Calculated properties

Ta2GaC MAX phase, dilute B-on-C substitution by r²SCAN (remark: with a chemical potential of -1.09 eV for the replaced atom) -> heat of solution with respect to the pure elemental solute -1.13 eV